With mBEEF, we obtain for YTiAu$_6$ intermetallic (Pmm2, orthorhombic) (remark: doubtful: it includes the strain energy of another functional's geometry) a ΔH$_f$ of -0.62 eV/atom.

With r²SCAN+rVV10, we obtain for Zr$_4$Pt$_2$NiPd intermetallic (P1, triclinic) (P1-type order, 67% pairs of dissimilar atoms) (remark: doubtful: it includes the strain energy of another functional's geometry) a ΔH$_f$ of -0.87 eV/atom.